Calculated properties

According to PBEsol, Ni5Pd3 (Pm, no. 6) (+2.4% biaxial strain in the (001) plane, other dimensions held) has a mean distance to the nearest neighbour of 2.504 Å, a shortest distance from Pd to its first shell of neighbours of 2.559 Å and a longest distance from Pd to its first shell of neighbours of 2.801 Å. According to PBEsol, PbCdSSe (R3m) (on the lattice of PbZnSSe) has a mean distance to the nearest neighbour of 2.729 Å and a mean distance from the Cd site to its 3 nearest neighbours of 2.638 Å. According to r2SCAN, Ta5V3N8 (Fmm2) (+1.12% shear strain between [001] and [100]) has a mean distance to the nearest neighbour of 2.147 Å, a shortest distance from N to its first shell of neighbours of 2.131 Å and a longest distance from N to its first shell of neighbours of 2.214 Å. According to PBEsol, MgAl3 (Cmmm) (+3% biaxial strain in the (001) plane, other dimensions held) has a mean distance to the nearest neighbour of 2.953 Å, a shortest distance from Mg to its first shell of neighbours of 2.953 Å and a longest distance from Mg to its first shell of neighbours of 2.995 Å. At the PBEsol level, Sn3Cu (P6_3/mmc, no. 194) (on the lattice of CuIn3) shows a mean distance to the nearest neighbour of 2.820 Å and a mean distance from the Sn site to its 12 nearest neighbours of 3.190 Å. At the PBE level, ordered Sc0.5Ga0.5N (R3m, no. 160) (on the lattice of InGaN2) shows a mean distance to the nearest neighbour of 2.044 Å and a mean distance from the Sc site to its 4 nearest neighbours of 2.113 Å. According to PBEsol, Zn2CdMg3O6 (Cm, no. 8) (+3% uniaxial strain along [010], other dimensions held) has a mean distance to the nearest neighbour of 2.002 Å, a shortest distance from Zn to its first shell of neighbours of 1.975 Å and a longest distance from Zn to its first shell of neighbours of 2.028 Å. At the PBE+D3(BJ) level, BiAsN2F2 (C2/c, no. 15) (+1.5% shear strain between [001] and [010]) shows a mean distance to the nearest neighbour of 1.833 Å, a shortest distance from As to its first shell of neighbours of 1.730 Å and a longest distance from As to its first shell of neighbours of 1.802 Å. At the PBEsol level, ordered Si0.5Ge0.5O2 (Cmmm, no. 65) (on the lattice of SiSnO4) shows a mean distance to the nearest neighbour of 1.893 Å and a mean distance from the Ge site to its 6 nearest neighbours of 1.976 Å. At the PBEsol level, clausthalite (PbSe) (+1% biaxial strain in the (111) plane, other dimensions held) shows a mean distance to the nearest neighbour of 3.072 Å, a shortest distance from Se to its first shell of neighbours of 3.072 Å and a longest distance from Se to its first shell of neighbours of 3.072 Å. At the PBEsol level, SrMnCO2 (Pmmm) (+2% uniaxial strain along [100], other dimensions held) shows a mean distance to the nearest neighbour of 2.076 Å, a shortest distance from O to its first shell of neighbours of 1.938 Å and a longest distance from O to its first shell of neighbours of 1.977 Å. At the PBEsol level, GaNb3 (Pm-3m, no. 221) (on the lattice of Nb3Si) shows a mean distance to the nearest neighbour of 2.846 Å and a mean distance from the Ga site to its 12 nearest neighbours of 2.846 Å. At the r2SCAN level, a sheet of Bi2Te3 shows a mean distance to the nearest neighbour of 3.106 Å, a height between the outermost atoms of 7.539 Å, a lattice constant a of 4.405 Å and a mean distance from the Te site to its first shell of neighbours of 3.169 Å. According to PBEsol, ZrTa2C3 (I4/mmm, no. 139) (on the lattice of Hf2ZrC3) has a mean distance to the nearest neighbour of 2.277 Å and a mean distance from the Ta site to its 6 nearest neighbours of 2.306 Å. At the PBE+D3(BJ) level, ReTiS4 (P-6m2, no. 187) (on the lattice of WReS4) shows a mean distance to the nearest neighbour of 2.390 Å and a mean distance from the Ti site to its 6 nearest neighbours of 2.388 Å. At the PBEsol level, a 2D sheet of AgC12 shows a mean distance to the nearest neighbour of 1.563 Å, a height between the outermost atoms of 5.978 Å, a lattice constant a of 4.256 Å and a mean distance from the Ag site to its 30 nearest neighbours of 3.823 Å.